DFT results

| formula | space group | system | theory | result |
|---|---|---|---|---|
| In2Ga5P3Sb4 | P1 | - | HSE | calculated gap between filled and empty levels 0.181 eV |
| As2 In1 K2 Li1 | #64 | (110)-oriented surface, 9.9-Å-thick slab | HSE | surface energy 0.5 J/m2 |
| C4 Mo1 Si1 Ti2 | #156 | neutral Mo vacancy (V_Mo) (site 1 of 2), supercell size: 48 atoms | GGA-PBEsol | density of states within about 0.4 eV of the Fermi level 0.325 states/eV per atom |
| MgZn2N2 | P-3m1 | (10-11) surface, 10.2 Å film | r²SCAN+D3(BJ) | surface energy 1.4 J/m2 |